Calculated properties

[DFT (r2SCAN)] a-InGaZnO4 model prepared by cooling at 3 K/ps, In atom (bonded to 6 O at 2.14 to 2.27 Å), defect-free, quenched sample 5 (remark: such values missed their lab check, which had only other elements; a learned potential made the glass): ¹¹⁵In C_Q = 173 MHz, quadrupolar asymmetry parameter ηQ = 0.61